1. coesite (silicon dioxide), Si interstitial (Si_i), optimal growth conditions for forming the defect: r2SCAN with HSE06 band edges E_f(q = +4, EF = E_VBM) -5.03 eV, E_f(q = +3, EF = E_VBM) -3.30 eV, E_f(q = +2, EF = E_VBM) -1.37 eV, E_f(q = +1, EF = E_VBM) 2.05 eV, E_f(q = 0, EF = E_VBM) 6.24 eV, E_f(q = -1, EF = E_VBM) 12.38 eV
2. tetragonal MgInAlTe4 (space group I-4), antisite In on the Al sublattice (In_Al), optimal growth conditions for forming the defect: r2SCAN+rVV10 with HSE06 band edges E_f(q = 0, EF = E_VBM) 0.02 eV